DFT results

| Crystal | Symmetry | System | Method | Maximum site-projected spin moment [μB] |
|---|---|---|---|---|
| Ca2Ti2MnO8(110) | #12 | 15.6 Å film | PBEsol | 2.389 |